Simulation summary

formula & symmetry & functional & remark & magnetic moment [μ_B/atom] \\
\hline
In5PdPr & P4/mmm & r²SCAN & 4f moments left out & 0.00 \\